Relaxed structures from a DFT study of Be on Al's site at the Sb core of the 30° Shockley partial in AlSb (F-43m)

They can include metastable forms and reference structures, such as a clean host or a free molecule. Learned potentials proposed many of the starting structures, and made any amorphous part.

The defect in the dipole's cell (Al287BeSb288, charge +1), relaxed in r2SCAN:
576
Lattice="23.3494 -21.4254 1.0394 22.1577 21.4254 -0.9375 0 0 17.4789" pbc="T T T"
Sb 13.608 10.243 -0.4
Al 16.148 11.124 -0.264
Al 31.295 11.146 -0.33
Sb 18.722 6.681 -0.212
Sb 26.307 6.67 -0.18
Al 21.25 7.561 -0.178
Al 28.823 7.557 -0.237
Sb 21.226 10.238 -0.195
Sb 28.79 10.229 -0.244
Al 23.751 11.123 -0.19
Sb 16.181 13.81 -0.236
Sb 23.756 13.801 -0.152
Al 18.718 14.695 -0.163
Al 26.276 14.692 -0.186
Sb 23.866 3.106 -0.09
Al 18.783 4.005 -0.137
Al 26.382 3.996 -0.116
Sb 18.794 17.376 -0.066
Sb 26.308 17.368 -0.101
Al 23.993 0.433 0.041
Al 21.332 18.283 -0.044
Al 16.503 0.439 0.059
Al 14.133 -3.096 0.31
Al 29.27 -3.12 0.256
Sb 14.032 -0.418 0.286
Sb 31.912 -7.564 0.423
Sb 34.463 -3.913 0.417
Al 11.688 -6.848 0.502
Al 34.443 -6.619 0.525
Sb 11.719 -4.223 0.516
Sb 9.139 -7.625 0.639
Al 6.656 -3.142 0.765
Al 37.021 -3.071 0.909
Sb 6.728 -0.456 0.939
Al 4.278 0.484 1.05
Sb 44.905 -0.46 1.168
Al 42.404 0.449 1.239
Sb 4.618 3.143 1.319
Sb 37.197 -0.411 1.38
Al 7.194 4.003 1.396
Sb 7.245 6.686 1.498
Al 37.579 4.08 1.619
Sb 37.623 6.742 1.663
Al 9.8 7.54 1.703
Sb 12.444 2.897 1.843
Sb 35.074 3.252 1.815
Al 32.586 7.621 1.808
Sb 32.568 10.281 1.831
Al 12.343 11.167 1.761
Sb 14.896 6.655 1.866
Sb 30.093 6.678 1.94
Sb 17.422 10.237 1.932
Al 27.531 11.121 1.948
Sb 10.578 -0.598 2.016
Al 14.907 3.964 1.95
Al 30.159 4.003 2.008
Sb 22.521 6.673 2.015
Al 17.428 7.552 1.958
Al 25.043 7.558 2.005
Sb 25.012 10.233 1.991
Al 19.954 11.123 1.987
Sb 19.975 13.805 2.025
Sb 27.528 13.794 1.982
Al 22.504 14.697 2.041
Sb 32.742 -0.457 2.12
Sb 20.067 3.115 2.069
Sb 27.651 3.106 2.072
Al 22.589 3.997 2.082
Sb 22.564 17.376 2.137
Al 25.089 18.284 2.109
Sb 25.298 -0.458 2.221
Be 12.784 0.435 2.233
Al 20.218 0.444 2.245
Al 27.81 0.433 2.183
Sb 17.711 -0.443 2.293
Sb 20.403 -18.295 2.397
Al 22.925 -17.388 2.355
Sb 22.996 -14.712 2.446
Sb 22.926 -4.012 2.377
Al 17.862 -3.114 2.405
Al 25.449 -3.13 2.383
Al 17.974 -13.8 2.51
Al 25.527 -13.823 2.454
Sb 17.978 -11.13 2.537
Sb 25.55 -11.144 2.486
Al 28.084 -10.262 2.533
Al 20.496 -10.244 2.488
Sb 20.47 -7.57 2.468
Sb 28.074 -7.583 2.503
Al 22.991 -6.686 2.452
Sb 15.361 -4.018 2.498
Sb 30.564 -4.014 2.482
Al 33.09 -3.081 2.535
Al 15.417 -6.689 2.551
Al 30.607 -6.693 2.584
Al 10.413 -3.211 2.61
Al 35.053 0.714 2.63
Sb 33.167 -11.185 2.691
Al 12.936 -10.282 2.677
Sb 12.921 -7.622 2.711
Sb 35.714 -7.559 2.741
Al 7.882 -6.737 2.837
Sb 7.906 -4.074 2.897
Al 38.262 -6.705 2.977
Al 8.25 0.437 2.987
Sb 38.324 -4.022 3.072
Al 40.885 -3.146 3.163
Sb 3.088 -0.459 3.235
Al 0.596 0.46 3.302
Sb 41.154 -0.474 3.404
Al 38.653 0.399 3.519
Sb 8.514 3.076 3.562
Sb 38.805 3.1 3.757
Al 11.109 3.881 3.903
Sb 11.079 6.595 3.91
Al 36.368 7.612 3.867
Al 33.871 4.177 4.009
Sb 33.83 6.816 4
Al 13.604 7.544 4.024
Sb 13.609 10.243 3.97
Al 31.309 11.145 4.035
Al 28.83 7.569 4.128
Sb 28.796 10.241 4.123
Al 16.146 11.131 4.105
Sb 16.171 13.819 4.137
Sb 16.24 3.103 4.168
Sb 31.427 3.103 4.18
Al 18.769 3.991 4.233
Sb 18.715 6.671 4.156
Sb 26.316 6.672 4.187
Al 21.243 7.556 4.192
Sb 21.226 10.236 4.173
Al 23.752 11.125 4.179
Sb 23.767 13.806 4.215
Al 18.71 14.697 4.212
Al 26.29 14.701 4.181
Al 31.521 0.407 4.331
Sb 23.87 3.109 4.276
Al 26.383 3.997 4.25
Sb 18.773 17.378 4.316
Sb 26.349 17.381 4.264
Al 21.309 18.281 4.331
Sb 21.526 -0.452 4.416
Sb 29.019 -0.463 4.413
Sb 13.777 -0.423 4.403
Al 16.327 0.43 4.428
Al 24.032 0.436 4.397
Sb 24.17 -18.287 4.538
Al 26.71 -17.385 4.549
Al 19.146 -17.396 4.596
Sb 26.786 -14.708 4.643
Al 21.736 -13.819 4.637
Sb 24.259 -7.577 4.646
Sb 19.143 -4.013 4.584
Sb 26.729 -4.022 4.59
Al 21.654 -3.124 4.552
Al 29.257 -3.126 4.633
Sb 19.217 -14.716 4.68
Al 29.329 -13.827 4.71
Sb 21.753 -11.141 4.67
Sb 29.362 -11.143 4.731
Al 24.279 -10.254 4.667
Al 16.72 -10.248 4.733
Sb 16.695 -7.579 4.719
Al 19.207 -6.685 4.655
Al 26.79 -6.698 4.674
Al 14.084 -3.068 4.658
Sb 14.215 -11.158 4.831
Sb 31.917 -7.561 4.792
Sb 34.483 -3.91 4.782
Al 31.904 -10.258 4.851
Al 11.627 -6.679 4.874
Al 34.45 -6.618 4.891
Sb 11.591 -3.988 4.879
Sb 9.131 -7.613 5.006
Al 6.719 -3.146 5.125
Sb 6.994 -0.464 5.222
Al 35.112 0.713 5.246
Al 37.063 -3.104 5.259
Al 4.466 0.456 5.369
Sb 44.824 -0.46 5.562
Al 42.325 0.452 5.646
Sb 37.43 -0.478 5.728
Sb 4.647 3.129 5.677
Al 7.21 3.998 5.736
Sb 7.253 6.682 5.853
Al 37.605 4.082 5.956
Sb 37.631 6.743 6.033
Sb 35.116 3.23 6.141
Al 9.805 7.534 6.057
Al 12.343 11.168 6.129
Sb 12.395 3.04 6.212
Sb 14.894 6.659 6.239
Al 32.58 7.63 6.211
Sb 32.566 10.288 6.214
Al 14.937 3.97 6.322
Al 30.148 4.008 6.345
Sb 30.087 6.683 6.309
Al 17.429 7.553 6.326
Sb 17.422 10.236 6.299
Al 27.528 11.111 6.319
Sb 20.072 3.114 6.432
Sb 27.643 3.107 6.442
Al 22.593 3.996 6.45
Sb 22.522 6.671 6.381
Al 25.043 7.554 6.371
Sb 25.009 10.229 6.36
Al 19.956 11.122 6.355
Sb 19.98 13.803 6.39
Sb 27.516 13.782 6.356
Al 22.508 14.697 6.406
Sb 32.957 -0.397 6.477
Sb 22.572 17.377 6.494
Al 25.097 18.289 6.462
Sb 17.73 -0.451 6.572
Sb 25.266 -0.462 6.612
Al 20.234 0.442 6.569
Al 27.768 0.433 6.584
Al 22.912 -17.386 6.729
Al 12.689 0.405 6.731
Sb 20.387 -18.294 6.772
Sb 22.991 -14.71 6.817
Al 25.521 -13.814 6.825
Sb 20.468 -7.571 6.844
Al 22.989 -6.688 6.826
Sb 15.363 -4.019 6.819
Sb 22.922 -4.014 6.753
Sb 30.59 -3.992 6.846
Al 17.867 -3.12 6.756
Al 25.443 -3.132 6.757
Al 17.98 -13.798 6.878
Sb 17.98 -11.128 6.912
Sb 25.551 -11.136 6.856
Al 28.087 -10.253 6.905
Al 20.497 -10.244 6.861
Sb 28.083 -7.572 6.872
Al 15.421 -6.692 6.899
Al 33.121 -3.048 6.892
Al 12.936 -10.286 7.013
Sb 12.923 -7.626 7.001
Al 30.62 -6.676 6.951
Sb 33.169 -11.19 7.056
Sb 35.71 -7.558 7.113
Al 7.869 -6.761 7.215
Al 10.379 -3.273 7.181
Sb 7.866 -4.102 7.305
Al 38.255 -6.702 7.359
Sb 38.306 -4.017 7.47
Al 40.863 -3.135 7.547
Sb 3.135 -0.451 7.524
Al 8.013 0.48 7.547
Al 0.636 0.461 7.617
Sb 10.386 -0.657 7.793
Sb 41.058 -0.457 7.827
Al 38.549 0.472 7.977
Sb 8.467 3.111 7.952
Sb 38.786 3.147 8.142
Al 36.363 7.619 8.233
Al 11.065 3.917 8.322
Sb 11.065 6.619 8.289
Sb 13.609 10.246 8.339
Al 33.869 4.056 8.354
Sb 33.854 6.728 8.359
Al 13.603 7.549 8.397
Al 31.294 11.142 8.409
Sb 16.27 3.111 8.541
Sb 31.391 3.132 8.539
Sb 18.724 6.683 8.525
Al 28.822 7.555 8.502
Sb 21.226 10.239 8.544
Sb 28.789 10.227 8.495
Al 16.15 11.126 8.474
Al 23.751 11.123 8.549
Sb 16.181 13.812 8.503
Al 31.604 0.468 8.62
Sb 23.865 3.106 8.648
Al 18.791 4.008 8.6
Al 26.381 3.995 8.623
Sb 26.306 6.669 8.559
Al 21.252 7.561 8.56
Sb 23.754 13.801 8.587
Al 18.719 14.696 8.576
Al 26.274 14.69 8.553
Sb 26.302 17.367 8.638
Sb 29.095 -0.453 8.748
Sb 18.793 17.377 8.673
Al 21.331 18.283 8.695
Sb 21.476 -0.45 8.793
Al 23.99 0.432 8.778
Al 16.564 0.451 8.78
Sb 24.179 -18.288 8.897
Al 26.72 -17.388 8.904
Al 21.64 -3.122 8.923
Sb 14.106 -0.484 8.853
Al 19.145 -17.389 8.975
Sb 26.79 -14.711 9.003
Al 21.736 -13.817 9.01
Sb 21.757 -11.14 9.041
Al 24.282 -10.252 9.039
Sb 24.266 -7.575 9.015
Al 19.193 -6.684 9.026
Al 26.796 -6.692 9.042
Sb 19.126 -4.009 8.954
Sb 26.74 -4.014 8.958
Al 14.144 -3.162 9.031
Al 29.27 -3.121 8.996
Sb 19.215 -14.711 9.054
Al 29.335 -13.838 9.072
Sb 29.363 -11.151 9.098
Al 16.707 -10.245 9.102
Sb 16.675 -7.572 9.089
Sb 14.192 -11.137 9.2
Al 31.904 -10.264 9.217
Sb 31.913 -7.566 9.162
Al 11.687 -6.862 9.237
Sb 11.712 -4.234 9.24
Sb 34.463 -3.914 9.157
Al 34.444 -6.62 9.264
Sb 9.136 -7.629 9.377
Al 6.649 -3.147 9.504
Al 37.022 -3.072 9.648
Sb 6.705 -0.455 9.666
Al 4.257 0.487 9.782
Sb 44.904 -0.46 9.906
Al 42.403 0.449 9.978
Sb 37.196 -0.412 10.12
Sb 4.614 3.144 10.058
Al 7.188 4.009 10.133
Sb 7.242 6.689 10.236
Al 37.579 4.081 10.358
Sb 37.622 6.742 10.403
Al 9.795 7.542 10.443
Al 32.586 7.62 10.548
Al 12.344 11.167 10.501
Sb 12.439 3.071 10.57
Sb 35.074 3.252 10.555
Sb 14.907 6.68 10.607
Sb 32.568 10.28 10.571
Sb 10.441 -0.668 10.724
Al 14.966 3.999 10.693
Al 30.158 4.002 10.747
Sb 30.093 6.678 10.679
Al 17.441 7.565 10.698
Al 25.043 7.556 10.745
Sb 17.426 10.246 10.672
Sb 25.011 10.231 10.73
Al 19.958 11.128 10.727
Al 27.529 11.116 10.688
Sb 27.522 13.788 10.721
Sb 20.07 3.115 10.808
Sb 27.651 3.106 10.811
Al 22.592 3.998 10.822
Sb 22.521 6.673 10.754
Sb 19.977 13.809 10.765
Al 22.505 14.698 10.781
Al 25.088 18.283 10.85
Sb 32.741 -0.458 10.86
Al 27.807 0.433 10.922
Sb 22.563 17.377 10.877
Sb 25.294 -0.458 10.96
Sb 17.723 -0.448 11.03
Al 12.829 0.444 10.991
Al 20.229 0.445 10.983
Sb 20.403 -18.295 11.137
Al 22.925 -17.388 11.095
Sb 22.925 -4.011 11.116
Al 17.873 -3.12 11.143
Al 25.448 -3.129 11.122
Sb 22.997 -14.712 11.185
Al 17.973 -13.798 11.25
Al 25.527 -13.823 11.193
Sb 25.55 -11.145 11.225
Al 20.495 -10.244 11.227
Sb 20.469 -7.57 11.208
Sb 28.074 -7.583 11.242
Al 22.99 -6.686 11.191
Sb 15.372 -4.025 11.237
Sb 30.565 -4.016 11.222
Sb 17.976 -11.127 11.277
Al 28.084 -10.262 11.273
Al 15.42 -6.699 11.29
Al 30.608 -6.694 11.324
Al 33.09 -3.082 11.274
Sb 33.167 -11.185 11.431
Al 12.936 -10.284 11.417
Sb 12.921 -7.623 11.449
Al 10.407 -3.279 11.355
Al 35.053 0.714 11.37
Sb 35.715 -7.559 11.48
Al 7.876 -6.753 11.576
Sb 7.89 -4.089 11.638
Al 38.262 -6.705 11.717
Al 8.17 0.457 11.738
Sb 38.325 -4.022 11.811
Al 40.886 -3.145 11.903
Sb 3.086 -0.459 11.976
Al 0.594 0.46 12.042
Sb 41.155 -0.474 12.144
Al 38.654 0.399 12.259
Sb 8.507 3.083 12.304
Sb 38.805 3.1 12.496
Al 36.367 7.614 12.607
Al 11.09 3.902 12.699
Al 33.87 4.178 12.749
Sb 11.075 6.609 12.659
Sb 33.83 6.816 12.74
Sb 13.609 10.245 12.711
Al 13.608 7.547 12.771
Al 16.147 11.133 12.846
Al 31.309 11.143 12.776
Sb 16.25 3.113 12.921
Sb 31.426 3.104 12.92
Sb 18.718 6.676 12.898
Sb 26.316 6.672 12.927
Al 21.248 7.559 12.932
Al 28.83 7.568 12.868
Sb 21.227 10.238 12.913
Sb 28.796 10.241 12.863
Al 23.753 11.126 12.919
Sb 16.171 13.82 12.877
Al 26.29 14.699 12.922
Sb 23.871 3.109 13.016
Al 18.783 3.998 12.976
Al 26.383 3.997 12.99
Sb 23.767 13.806 12.955
Al 18.711 14.697 12.952
Sb 26.348 17.379 13.004
Al 24.03 0.437 13.138
Al 31.52 0.407 13.07
Sb 18.774 17.378 13.056
Al 21.31 18.282 13.072
Sb 21.523 -0.451 13.162
Sb 29.018 -0.463 13.152
Al 16.4 0.446 13.187
Sb 24.17 -18.287 13.277
Al 19.146 -17.395 13.335
Al 26.71 -17.385 13.291
Sb 19.145 -4.014 13.327
Sb 26.729 -4.022 13.33
Al 21.656 -3.123 13.293
Sb 13.874 -0.462 13.316
Sb 19.217 -14.716 13.419
Sb 26.786 -14.708 13.383
Al 21.736 -13.819 13.377
Sb 21.753 -11.141 13.41
Al 24.279 -10.254 13.406
Sb 24.259 -7.577 13.385
Al 19.207 -6.686 13.395
Al 26.789 -6.698 13.413
Al 14.1 -3.129 13.415
Al 29.256 -3.126 13.372
Al 29.329 -13.827 13.453
Sb 29.363 -11.143 13.471
Al 16.719 -10.245 13.475
Sb 16.693 -7.574 13.465
Sb 31.918 -7.563 13.533
Sb 34.483 -3.911 13.521
Sb 14.214 -11.156 13.571
Al 31.905 -10.26 13.594
Al 11.628 -6.686 13.616
Al 34.451 -6.618 13.631
Sb 11.591 -3.991 13.632
Sb 9.132 -7.615 13.747
Al 6.719 -3.153 13.872
Al 37.064 -3.104 13.999
Sb 6.985 -0.471 13.982
Al 35.112 0.713 13.985
Al 4.459 0.456 14.115
Sb 44.827 -0.46 14.304
Al 42.327 0.452 14.386
Sb 4.648 3.128 14.419
Sb 37.43 -0.478 14.468
Al 7.212 3.998 14.493
Sb 7.254 6.682 14.595
Al 37.605 4.083 14.696
Sb 37.631 6.743 14.772
Al 9.806 7.532 14.817
Sb 35.116 3.231 14.88
Al 12.342 11.167 14.872
Sb 12.397 3.04 14.975
Sb 14.894 6.66 14.983
Sb 30.087 6.684 15.049
Al 32.58 7.631 14.951
Sb 17.423 10.237 15.039
Sb 32.566 10.289 14.955
Al 14.938 3.972 15.079
Al 30.148 4.008 15.085
Sb 22.523 6.672 15.123
Al 17.43 7.554 15.069
Al 25.044 7.555 15.111
Sb 25.01 10.229 15.1
Al 19.956 11.122 15.095
Al 27.529 11.112 15.059
Sb 19.981 13.803 15.13
Sb 27.518 13.783 15.097
Al 22.509 14.697 15.146
Sb 32.957 -0.397 15.215
Sb 20.074 3.115 15.177
Sb 27.643 3.107 15.182
Al 22.595 3.997 15.191
Sb 22.574 17.377 15.234
Al 25.1 18.289 15.204
Sb 17.735 -0.451 15.349
Al 20.237 0.444 15.323
Al 27.768 0.433 15.323
Sb 25.266 -0.461 15.352
Sb 20.387 -18.294 15.511
Al 22.912 -17.386 15.469
Sb 22.922 -4.014 15.493
Al 17.869 -3.121 15.499
Al 25.443 -3.132 15.496
Sb 22.991 -14.71 15.557
Al 17.98 -13.797 15.617
Al 25.521 -13.814 15.566
Sb 25.551 -11.137 15.595
Al 28.087 -10.254 15.645
Al 20.497 -10.244 15.6
Sb 20.468 -7.57 15.585
Sb 28.083 -7.572 15.611
Al 22.989 -6.688 15.565
Sb 15.366 -4.014 15.595
Sb 30.589 -3.992 15.585
Al 33.121 -3.047 15.631
Al 12.69 0.422 15.593
Sb 17.979 -11.127 15.652
Sb 12.923 -7.623 15.747
Al 15.421 -6.689 15.651
Al 30.62 -6.676 15.691
Sb 33.169 -11.192 15.801
Al 12.936 -10.283 15.753
Sb 35.71 -7.558 15.853
Al 10.385 -3.261 15.942
Al 7.872 -6.76 15.956
Sb 7.874 -4.102 16.047
Al 38.255 -6.702 16.099
Sb 38.306 -4.017 16.21
Al 40.864 -3.136 16.287
Sb 3.14 -0.452 16.274
Al 8.024 0.487 16.299
Al 0.64 0.46 16.36
Sb 10.386 -0.654 16.567
Sb 41.059 -0.457 16.567
Al 38.55 0.472 16.716
Sb 8.485 3.114 16.697
Sb 38.786 3.147 16.881
Sb 11.069 6.596 17.038
Al 36.364 7.619 16.973
Al 11.099 3.884 17.132
Al 33.869 4.057 17.093
Sb 33.854 6.728 17.099
Al 13.597 7.545 17.144
Sb 16.265 3.108 17.291
Sb 31.392 3.132 17.278
Al 31.604 0.469 17.358
Sb 21.48 -0.45 17.541
Sb 29.096 -0.452 17.487
Sb 24.18 -18.288 17.637
Al 26.721 -17.388 17.646
Al 19.145 -17.39 17.714
Sb 26.791 -14.711 17.743
Al 21.736 -13.817 17.749
Sb 19.125 -4.008 17.699
Sb 26.741 -4.014 17.697
Al 21.639 -3.122 17.664
Sb 19.216 -14.712 17.792
Al 29.336 -13.839 17.816
Sb 29.363 -11.151 17.838
Sb 21.757 -11.14 17.78
Al 24.282 -10.252 17.778
Al 16.708 -10.246 17.843
Sb 16.677 -7.573 17.835
Sb 24.267 -7.575 17.754
Al 19.193 -6.682 17.767
Al 26.796 -6.691 17.781
Sb 14.192 -11.136 17.94
Al 31.903 -10.261 17.959
